Simulation summary

We ran HSE06 hybrid DFT on a complex of a nitrogen vacancy and germanium replacing aluminum (VN–GeAl) in AlN (remark: Ge_Al–v_N(-4) may not be converged; a lower state of Ge_Al–v_N(-3) may be missing) and found that its (3−/4−) thermodynamic transition level above the valence band edge is 5.40 eV and its (3−/4−) thermodynamic transition level below the conduction band edge is 0.20 eV.